Simulation summary

Compound & Case & Method & Remark & Result \\
\hline
a free-standing (111) film of 5 cation layers cut from polar orthorhombic (Pca21) Hf0.5Zr0.5O2 & polar axis c, Hf and Zr in alternate planes, with 2 × (F⁻ added on the positive face and O replaced by F on the negative face) per 45 Å² cell & PBEsol on r2SCAN+rVV10 geometries & not checked against measurements; includes the effect of the field from its faces' net charge & surface excess energy per unit area, averaged over the top and bottom surfaces and referenced to the crystal and free HF and H$_{2}$O at 0 K 0.398 J/m^2; energy above the monoclinic bulk (space group P21/c), with HF and H$_{2}$O referenced to the free molecules at 0 K 167.9 meV per cation; E(modified film + released H$_{2}$O) − E(bare film + consumed HF), per pair of charges added to the faces -2.698 eV \\
unsupported (0001) film of hexagonal (P-3m1) La$_{2}$O$_{3}$, 4 cation layers thick & indexed on a 3.9 × 3.9 × 6.1 Å cell, 2×2 cell, with 3 HF taken up on each face per 53 Å² cell & r2SCAN+rVV10 & not checked against measurements; the film left that phase as it relaxed, and what it became depends on the search; the phase may yet survive in DFT & surface excess energy per unit area relative to the parent crystal and gaseous HF at 0 K, averaged over both sides -1.117 J/m^2; excess energy over bulk hexagonal (P-3m1) and gas-phase HF at 0 K -465.5 meV per cation; average adsorption energy E$_{ads}$ per HF molecule, referenced to the clean slab (negative if favourable) -2.323 eV \\
substrate-free ZrO$_{2}$ film with a thickness of 8 cation layers, cut parallel to the (101) plane of the polar Pca21 crystal & polar axis c, with 1 × (O added as a peroxide) on each face per 37 Å² cell & HSE06 on r2SCAN+rVV10 geometries & not checked against measurements; includes the effect of the field from its faces' net charge; it may have no barrier to the lower form; only metastable & surface excess energy per unit area relative to the parent crystal and gaseous O$_{2}$ at 0 K, averaged over both sides 1.811 J/m^2; total energy referenced to the bulk monoclinic (P21/c) crystal and isolated O$_{2}$ molecules at T = 0 K 586.6 meV per cation \\
substrate-free HfO$_{2}$ film with a thickness of 8 cation layers, cut parallel to the (101) plane of the polar Pca21 crystal & polar axis c, with 3 × (O replaced by 2 F) on each face per 36 Å² cell & one-shot HSE06 on r2SCAN+rVV10 orbitals and geometries & not checked against measurements; includes the effect of the field from its faces' net charge; it may have no barrier to the lower form; only metastable & surface excess energy per unit area, averaged over the top and bottom surfaces and referenced to the crystal and free HF and H$_{2}$O at 0 K -0.806 J/m^2; energy above the monoclinic bulk (space group P21/c), with HF and H$_{2}$O referenced to the free molecules at 0 K -156.9 meV per cation \\